PtV4 [No. 166] by MEAM (force field) => modulus of rigidity (Hill average) 69.48 GPa, E_VRH 184.2 GPa, elastic stiffness constant C11 285.4 GPa, elastic stiffness constant C12 141.0 GPa, elastic stiffness constant C13 117.2 GPa, elastic stiffness constant C33 264.2 GPa
Au2Ni6Pb11Sn [No. 6] by PET-OMat-S (machine-learned potential) => modulus of rigidity (Hill average) 22.03 GPa, E_VRH 59.27 GPa, highest Γ-point phonon frequency of the simulation cell 163.6 cm^-1, formation energy referenced to the R-3m phases of Ni3AuSn6 and Ni3AuPb6 1.183 meV per atom, Poisson's ratio (Voigt–Reuss–Hill average) 0.345, speed of sound (longitudinal, polycrystalline) 2.874 km s⁻¹
As3Ca3Mg6P2Sb [No. 157] by PET-OMAD-S+D3(BJ) (machine-learned potential) => modulus of rigidity (Hill average) 38.88 GPa, E_VRH 94.49 GPa, highest Γ-point phonon frequency of the simulation cell 334.5 cm^-1, formation energy referenced to the P3m1 phases of CaMg2PAs and CaMg2SbAs 4.553 meV per atom, Poisson's ratio (Voigt–Reuss–Hill average) 0.215, speed of sound (longitudinal, polycrystalline) 5.625 km s⁻¹
AgGaHg2SSe3 [No. 8] by DFT-PBEsol => modulus of rigidity (Hill average) 16.61 GPa, E_VRH 45.36 GPa, highest Γ-point phonon frequency of the simulation cell 309.6 cm^-1, formation energy referenced to the I-42m phases of AgHg2GaSe4 and AgHg2GaS4 2.236 meV per atom, Poisson's ratio (Voigt–Reuss–Hill average) 0.366, speed of sound (longitudinal, polycrystalline) 3.383 km s⁻¹
IrPd2Sn4 [No. 166] by PET-OMat-S (machine-learned potential) => modulus of rigidity (Hill average) 29.56 GPa, E_VRH 80.16 GPa, elastic stiffness constant C11 127.2 GPa, elastic stiffness constant C12 92.86 GPa, elastic stiffness constant C13 62.19 GPa, elastic stiffness constant C33 145.5 GPa
GaPb7Sn [No. 149] by PET-MAD-S 1.6 (machine-learned potential) => modulus of rigidity (Hill average) 5.24 GPa, E_VRH 15.13 GPa, highest Γ-point phonon frequency of the simulation cell 81.39 cm^-1, formation energy referenced to the P-31m phases of Pb7Sn2 and Pb7Ga2 -1.010 meV per atom, Poisson's ratio (Voigt–Reuss–Hill average) 0.443, speed of sound (longitudinal, polycrystalline) 2.252 km s⁻¹
ordered Mg2Al1.5Ga0.5S5 [No. 8] by MACE-MPA-0+D3(BJ) (machine-learned potential) => modulus of rigidity (Hill average) 27.23 GPa, E_VRH 69.19 GPa, highest Γ-point phonon frequency of the simulation cell 571.7 cm^-1, formation energy referenced to the P-3m1 phases of Mg2Ga2S5 and Mg2Al2S5 -2.213 meV per atom, Poisson's ratio (Voigt–Reuss–Hill average) 0.270
Al4FeGa2Y2 [No. 139] by DFT-r2SCAN (remark: doubtful) => modulus of rigidity (Hill average) 28.53 GPa, E_VRH 77.12 GPa, highest Γ-point phonon frequency of the simulation cell 353.6 cm^-1, orbital magnetic moment of the most magnetic element 0.052 Bohr magnetons, formation energy referenced to the Fm-3m phases of Y2FeGa6 and Y2FeAl6 0.544 meV per atom, Poisson's ratio (Voigt–Reuss–Hill average) 0.352
Cd5HgS3Se2Te [No. 8] by PET-OMAD-S (machine-learned potential) => modulus of rigidity (Hill average) 14.98 GPa, E_VRH 41.04 GPa, highest Γ-point phonon frequency of the simulation cell 276.1 cm^-1, formation energy referenced to the Cm phases of Cd5HgS3Te3 and Cd5HgS3Se3 8.427 meV per atom, Poisson's ratio (Voigt–Reuss–Hill average) 0.370, speed of sound (longitudinal, polycrystalline) 3.544 km s⁻¹
ordered Ba0.5Ca1.5ZnNSb [No. 6] by MACE-MPA-0 (machine-learned potential) => modulus of rigidity (Hill average) 20.76 GPa, E_VRH 53.69 GPa, highest Γ-point phonon frequency of the simulation cell 555.0 cm^-1, formation energy referenced to the P21/m phases of Ca2ZnNSb and Ba2ZnNSb 17.43 meV per atom, Poisson's ratio (Voigt–Reuss–Hill average) 0.293, speed of sound (longitudinal, polycrystalline) 3.921 km s⁻¹
ordered Ba0.5Sr0.5LaNSe [No. 7] by PET-OMat-S (machine-learned potential) => modulus of rigidity (Hill average) 20.21 GPa, E_VRH 51.88 GPa, highest Γ-point phonon frequency of the simulation cell 514.2 cm^-1, formation energy referenced to the Pca21 phases of BaLaNSe and SrLaNSe 10.59 meV per atom, Poisson's ratio (Voigt–Reuss–Hill average) 0.283, speed of sound (longitudinal, polycrystalline) 3.699 km s⁻¹
AlBiCsH [No. 156] by DFT-PBEsol => modulus of rigidity (Hill average) 14.37 GPa, E_VRH 35.94 GPa, elastic stiffness constant C11 58.18 GPa, elastic stiffness constant C12 18.34 GPa, elastic stiffness constant C13 12.03 GPa, elastic stiffness constant C33 29.41 GPa
Ba3SrIr8Cu2Sb6 [Fmm2] by PET-OMat-S (machine-learned potential) => modulus of rigidity (Hill average) 36.92 GPa, E_VRH 99.17 GPa, highest Γ-point phonon frequency of the simulation cell 197.9 cm^-1, formation energy referenced to the P-4m2 phases of Sr2Ir4CuSb3 and Ba2Ir4CuSb3 1.343 meV per atom, Poisson's ratio (Voigt–Reuss–Hill average) 0.343, speed of sound (longitudinal, polycrystalline) 3.771 km s⁻¹
tetragonal scheelite BiVO4 [I41/a] by MACE-MPA-0+D3(BJ) (machine-learned potential) => modulus of rigidity (Hill average) 49.34 GPa, E_VRH 132.1 GPa, elastic stiffness constant C11 204.6 GPa, elastic stiffness constant C12 114.5 GPa, elastic stiffness constant C13 98.61 GPa, elastic stiffness constant C33 195.0 GPa
Al8Co3Pt2Ru3 [No. 139] by PET-OMat-S (machine-learned potential) => modulus of rigidity (Hill average) 94.22 GPa, E_VRH 242.2 GPa, highest Γ-point phonon frequency of the simulation cell 406.6 cm^-1, formation energy referenced to the P4/mmm phases of PtCo3Al4 and PtRu3Al4 -16.91 meV per atom, Poisson's ratio (Voigt–Reuss–Hill average) 0.285, speed of sound (longitudinal, polycrystalline) 6.036 km s⁻¹
AsRuSb [No. 14] by DFT-PBEsol => modulus of rigidity (Hill average) 95.96 GPa, E_VRH 236.4 GPa, Poisson's ratio (Voigt–Reuss–Hill average) 0.232, speed of sound (longitudinal, polycrystalline) 5.584 km s⁻¹, shear sound speed (polycrystalline) 3.300 km s⁻¹
Co2Fe3Mn [No. 65] by MEAM (force field) => modulus of rigidity (Hill average) 77.14 GPa, E_VRH 204.1 GPa, Poisson's ratio (Voigt–Reuss–Hill average) 0.323, speed of sound (longitudinal, polycrystalline) 6.037 km s⁻¹, shear sound speed (polycrystalline) 3.086 km s⁻¹, θD^el 454.4 K
Ca2In12PdPt [No. 139] by PET-OMat-S (machine-learned potential) => modulus of rigidity (Hill average) 15.28 GPa, E_VRH 41.07 GPa, highest Γ-point phonon frequency of the simulation cell 179.4 cm^-1, formation energy referenced to the P4/mmm phases of CaPdIn6 and CaPtIn6 1.449 meV per atom, Poisson's ratio (Voigt–Reuss–Hill average) 0.344, speed of sound (longitudinal, polycrystalline) 3.041 km s⁻¹
In2Al6AsPSb6 [Cm] by SevenNet-0 (machine-learned potential) => modulus of rigidity (Hill average) 17.00 GPa, E_VRH 45.78 GPa, highest Γ-point phonon frequency of the simulation cell 340.6 cm^-1, formation energy referenced to the Pm phases of InAl3AsSb3 and InAl3PSb3 0.238 meV per atom, Poisson's ratio (Voigt–Reuss–Hill average) 0.346, Vickers hardness HV from an empirical formula 2.567 GPa
ordered HgS0.25Se0.75 [No. 38] by MACE-MPA-0 (machine-learned potential) => modulus of rigidity (Hill average) 12.71 GPa, E_VRH 34.58 GPa, Poisson's ratio (Voigt–Reuss–Hill average) 0.361, speed of sound (longitudinal, polycrystalline) 2.808 km s⁻¹, shear sound speed (polycrystalline) 1.311 km s⁻¹, θD^el 141.3 K
Al2CuNi [No. 225] by PET-OMat-S (machine-learned potential) => modulus of rigidity (Hill average) 56.26 GPa, E_VRH 148.9 GPa, elastic stiffness constant C11 170.3 GPa, elastic stiffness constant C12 125.3 GPa, elastic stiffness constant C44 102.0 GPa, Poisson's ratio (Voigt–Reuss–Hill average) 0.323
AlFe3Ge [No. 166] by MACE-MPA-0 (machine-learned potential) => modulus of rigidity (Hill average) 56.81 GPa, E_VRH 145.8 GPa, elastic stiffness constant C11 216.6 GPa, elastic stiffness constant C12 105.6 GPa, elastic stiffness constant C13 38.50 GPa, elastic stiffness constant C33 216.2 GPa
Li2ZnSiSeSTe2 [P1] by PET-MAD-S 1.6+D3(BJ) (machine-learned potential) => modulus of rigidity (Hill average) 19.31 GPa, E_VRH 49.84 GPa, highest Γ-point phonon frequency of the simulation cell 477.9 cm^-1, formation energy referenced to the C2 phases of Li2ZnSiSe2Te2 and Li2ZnSiS2Te2 1.141 meV per atom, Poisson's ratio (Voigt–Reuss–Hill average) 0.290, speed of sound (longitudinal, polycrystalline) 3.977 km s⁻¹
AuBa2GeIr [No. 129] by PET-MAD-S 1.6 (machine-learned potential) => modulus of rigidity (Hill average) 12.86 GPa, E_VRH 34.48 GPa, elastic stiffness constant C11 80.25 GPa, elastic stiffness constant C12 31.22 GPa, elastic stiffness constant C13 18.02 GPa, elastic stiffness constant C33 46.55 GPa